optB86b-vdW on r²SCAN geometries run on RuAl (Pm-3m), dissolved Nb, rich limits set by the pure elements or spontaneous vacancies, ignoring other compounds (remark: the same calculation in r2SCAN missed its lab check; this route is in doubt) finished: activation energy for Ru-vacancy-mediated diffusion at equilibrium under Ru-rich conditions, referenced to the most stable site = 5.90 eV, activation energy for Al-vacancy-mediated diffusion at equilibrium under Ru-rich conditions, referenced to the most stable site = 6.04 eV, activation energy for Ru-vacancy-mediated diffusion at equilibrium under Al-rich conditions, referenced to the most stable site = 2.58 eV, activation energy for Al-vacancy-mediated diffusion at equilibrium under Al-rich conditions, referenced to the most stable site = 7.75 eV